DFT results

With PBE, we obtain for Li2TeO3 (space group Cc, monoclinic) (remark: doubtful: it includes the strain energy of another functional's geometry) an energy of formation of -1.44 eV per atom.
With LDA, we obtain for BaSrPt2As2 (space group P-3m1) (3 + 3 superlattice) an energy of formation of -1.01 eV per atom.
Calculations on MgLa2O4 (space group I4/mmm, tetragonal) with PBEsol yield an energy of formation of -3.27 eV per atom.
Calculations on NaLiTi4O6 (space group P-3m1, trigonal) (2:2 superlattice) with PBE yield an energy of formation of -2.49 eV per atom.
With SevenNet-l3i5 (machine-learned potential), we obtain for PtNiGe2 (space group Pmn21, orthorhombic) an energy of formation of -0.42 eV per atom.
With MS2, we obtain for HfTiSi2C4 (space group P3m1, trigonal) (1:1 superlattice) (remark: doubtful: it includes the strain energy of another functional's geometry) an energy of formation of -0.03 eV per atom.
With MACE-MPA-0 (machine-learned potential), we obtain for BaNi2AsP (space group Cmme, orthorhombic) (2:2 superlattice) an energy of formation of -0.72 eV per atom.
Calculations on Li2VSe2 (space group Fmm2, orthorhombic) with PBEsol yield an energy of formation of -0.73 eV per atom.
With PET-OMat-S (machine-learned potential), we obtain for CuNiMnIn (space group P4/nmm, tetragonal) (1:1 superlattice) an energy of formation of -0.02 eV per atom.
With PBEsol, we obtain for Sc4AlGaN6 (space group P4/nmm, tetragonal) (2:2 superlattice) an energy of formation of -1.57 eV per atom.
With PET-OMAD-S+D3(BJ) (machine-learned potential), we obtain for Ti2Pt2SiGe (space group P-4m2) (2 + 2 superlattice) an energy of formation of -0.92 eV per atom.
Calculations on VMoN2 (space group P-3m1, trigonal) with PBE yield an energy of formation of -0.77 eV per atom.